Computed values

compound; system; functional; remark; result
bare r-TiO2(110) (rutile phase); "surface Ti atom (bonded to 5 O, and to Cl of the adsorbate; 0.9 Å below the adsorbate-free surface's top heavy atom) beside reacted MoO2Cl2 (split into ClMoO2 (on O and Ti) and Cl (on Ti)), 0.87 nm⁻² coverage"; r2SCAN on r2SCAN+rVV10 geometries; "other products may be lower; less sure, as electrons probably drifted into a level that the hole pulls down"; Bader atomic charge q(Ti) in the core-hole final state, hole charge counted 2.05 e
added Ti atom in a-SiCN:H (H content 39 at.%); total charge 0, sample mean over the set of cells; DFT-r2SCAN; the glass is a bond-switching model; "Bader charge of Ti at the start of migration 1.79 e; N↑ − N↓ in the initial state of migration 0.5 μ_B; closest-atom distance from Ti at the starting site for migration 1.79 angstrom; host strain energy at the start of the migration path 8.18 eV"